The reaction Ni(hfac)* + F* → Ni vacancy + NiF(hfac)(g) at a top Ni atom (originally bonded to 5 F) on NiF2(110) (1.20 nm² cell) was studied in rev-vdW-DF2//r2SCAN+rVV10 (remark: not checked against measurements), where its energy change on desorption of the etch product equals 4.09 eV.

Within HSE06-D3(BJ)//r2SCAN+rVV10, the reaction Ga(OCH3)3* → Ga vacancy + Ga(OCH3)3(g) at a top Ga atom (originally bonded to 3 F and 2 O) on fluorinated β-Ga2O3(010), with 11.6 F per nm² (1.37 nm² cell) (remark: not checked against measurements; a state may be metastable; the surface is metastable, as it has a lower form) is found to have an energy change on desorption of the etch product of 5.35 eV.

The reaction Ga(hfac)3* → Ga vacancy + Ga(hfac)3(g) at a top Ga atom (originally bonded to 5 F) on GaF₃(011̄2), fivefold site (2.01 nm² slab cell) was studied in ωB97M-V//r2SCAN+rVV10 (remark: not checked against measurements; a state may be metastable; crowded by its periodic images), where its energy change on desorption of the etch product equals 2.76 eV.

The reaction Hf(Me2amd)* + 3 F* → Hf vacancy + HfF3(Me2amd)(g) (Me2amd = N,N'-dimethylacetamidinate) at a top Hf atom (originally bonded to 5 F and 1 O) on F-covered amorphous HfO₂ (6.7 F atoms/nm²) (1.19 nm² slab cell) was studied in rev-vdW-DF2//r2SCAN+rVV10 (remark: not checked against measurements; one patch of a glass that a learned potential made; the surface is metastable, as it has a lower form), where its energy change on desorption of the etch product equals 3.59 eV.

Within RPBE//r2SCAN+rVV10, the reaction InCl3(py)2* + 3 H* (on O) → In vacancy holding 3 H + InCl3(py)2(g) (py = pyridine) at a top In atom (originally bonded to 5 O) on bare bixbyite In₂O₃(111) surface (1.78 nm² slab cell) (remark: not checked against measurements; a state may be metastable) is found to have an energy change on desorption of the etch product of 0.25 eV.

Within RPBE//r2SCAN+rVV10, the reaction Zn(CH3)* + F* → Zn vacancy + ZnF(CH3)(g) at a top Zn atom (originally bonded to 4 F and 1 O) on fluorinated wurtzite ZnO(10-10), with 11.9 F per nm² (1.34 nm² cell) (remark: not checked against measurements; the surface is metastable, as it has a lower form) is found to have an energy change on desorption of the etch product of 0.72 eV.

Within ωB97M-V//r2SCAN+rVV10, the reaction Hf(CF3COO)3* + F* → Hf vacancy + HfF(CF3COO)3(g) at a top Hf atom (originally bonded to 6 F) on HfF₄(100) (1.52 nm² slab cell) (remark: not checked against measurements) is found to have an energy change on desorption of the etch product of 5.43 eV.

Within r2SCAN+rVV10, the reaction Al(Me2amd)* + 2 F* → Al vacancy + AlF2(Me2amd)(g) (Me2amd = N,N'-dimethylacetamidinate) at a top Al atom (originally bonded to 3 F and 3 O) on fluorinated α-Al2O3(0001), with 10.2 F per nm² (in a rebuilt form of the surface, 1.37 nm² cell) (remark: not checked against measurements; the starting site has a lower form; the surface has many rebuilt forms, and lower ones may exist) is found to have an energy change on desorption of the etch product of 5.46 eV.

Within rev-vdW-DF2//r2SCAN+rVV10, the reaction Zn(acac)2* → Zn(acac)2(g) at the added Zn atom (originally bonded to 5 F) on ZnF₂(110) slab with one more ZnF₂ unit (1.65 nm² slab cell) (remark: not checked against measurements) is found to have an energy change on desorption of the etch product of 2.11 eV.

The reaction ZrH* + 3 F* → Zr vacancy + ZrHF3(g) at a top Zr atom (originally bonded to 6 F) on (100)-oriented β-ZrF₄ surface (1.54 nm² slab cell) was studied in ωB97M-V//r2SCAN+rVV10 (remark: not checked against measurements), where its energy change on desorption of the etch product equals 3.30 eV.

The reaction MgCl2(PMe3)2* + 2 H* (on O) → Mg vacancy holding 2 H + MgCl2(PMe3)2(g) at a top Mg atom (originally bonded to 5 O) on adsorbate-free MgO(100) (1.41 nm² slab cell) was studied in RPBE//r2SCAN+rVV10 (remark: not checked against measurements; a state may be metastable), where its energy change on desorption of the etch product equals 0.24 eV.

Within ωB97M-V//r2SCAN+rVV10, the reaction Al(hfac)2* + F* → AlF(hfac)2(g) at the added Al atom (originally bonded to 5 F) on α-AlF3(01-12) with one added AlF3 unit (1.92 nm² cell) (remark: not checked against measurements; crowded by its periodic images) is found to have an energy change on desorption of the etch product of 3.78 eV.

Within rev-vdW-DF2//r2SCAN+rVV10, the reaction LaI3* → La vacancy + LaI3(g) at a top La atom (originally bonded to 9 F) on LaF3(0001) (1.33 nm² cell) (remark: not checked against measurements) is found to have an energy change on desorption of the etch product of 5.92 eV.

The reaction AlCl* + 2 F* → Al vacancy + AlF2Cl(g) at a top Al atom (originally bonded to 4 F and 2 O) on amorphous AlOF (restructured surface, 1.39 nm² supercell) was studied in r2SCAN+rVV10 (remark: not checked against measurements; one site of one small amorphous model), where its energy change on desorption of the etch product equals 5.56 eV.

The reaction Co(DME)* + 2 Cl* → Co vacancy + CoCl2(DME)(g) (DME = 1,2-dimethoxyethane) at a top Co atom (originally bonded to 5 Cl) on CoCl2(10-14) (1.49 nm² cell) was studied in RPBE//r2SCAN+rVV10 (remark: not checked against measurements), where its energy change on desorption of the etch product equals -0.05 eV.

Within r2SCAN+rVV10, the reaction Sc(CH3)3* → Sc vacancy + Sc(CH3)3(g) at a top Sc atom (originally bonded to 5 F) on ScF3(100) at its fivefold site (1.62 nm² cell) (remark: not checked against measurements; the vacancy's form may be peculiar to r2SCAN+rVV10) is found to have an energy change on desorption of the etch product of 4.45 eV.

The reaction Ni(HCOO)* + Cl* → Ni vacancy + NiCl(HCOO)(g) at a top Ni atom (originally bonded to 5 Cl) on NiCl₂(101̄4) (1.44 nm² slab cell) was studied in r2SCAN+rVV10 (remark: not checked against measurements), where its energy change on desorption of the etch product equals 3.28 eV.

Within RPBE//r2SCAN+rVV10, the reaction MgCl* + F* → Mg vacancy + MgFCl(g) at a top Mg atom (originally bonded to 5 F) on MgF₂(110) (1.58 nm² slab cell) (remark: not checked against measurements; a state may be metastable) is found to have an energy change on desorption of the etch product of 3.08 eV.

The reaction HfBr3* + F* → Hf vacancy + HfFBr3(g) at a top Hf atom (originally bonded to 6 F) on amorphous HfF₄ (1.39 nm² slab cell) was studied in r2SCAN+rVV10 (remark: not checked against measurements; a state may be metastable; one site of one small amorphous model), where its energy change on desorption of the etch product equals 2.65 eV.

The reaction Ti* + 4 F* → Ti vacancy + TiF4(g) at a top Ti atom (originally bonded to 4 O and 2 F) on fluorinated anatase TiO2(101), with 10.3 F per nm² (1.16 nm² cell) was studied in ωB97M-V//r2SCAN+rVV10 (remark: not checked against measurements), where its energy change on desorption of the etch product equals 3.56 eV.

Within r2SCAN+rVV10, the reaction In(Me2amd)3* → In vacancy + In(Me2amd)3(g) (Me2amd = N,N'-dimethylacetamidinate) at a top In atom (originally bonded to 6 F) on InF3(01-12) (1.17 nm² cell) (remark: not checked against measurements; a state may be metastable; crowded by its periodic images) is found to have an energy change on desorption of the etch product of 3.83 eV.

Within r2SCAN+rVV10, the reaction Co(hfac)2* + 2 H* (on O) → Co vacancy holding 2 H + Co(hfac)2(g) at a top Co atom (originally bonded to 5 O) on adsorbate-free CoO(100) (1.42 nm² slab cell) (remark: not checked against measurements; a structure isn't fully relaxed; another spin state is close in energy; crowded by its periodic images) is found to have an energy change on desorption of the etch product of 3.28 eV.

Within RPBE//r2SCAN+rVV10, the reaction Sn(hfac)* + 3 F* → Sn vacancy + SnF3(hfac)(g) at a top Sn atom (originally bonded to 5 O and 1 F) on fluorinated rutile SnO2(110), with 9.3 F per nm² (1.29 nm² cell) (remark: not checked against measurements; sensitive to the slab's thickness) is found to have an energy change on desorption of the etch product of 1.36 eV.